| Formula | Symmetry | Case | Functional | Vacuum work function [eV] |
|---|---|---|---|---|
| tungsten phosphide (WP) | P-6m2, No. 187 | (11-20) slab, 8.0 Å film | revPBE | 4.46 |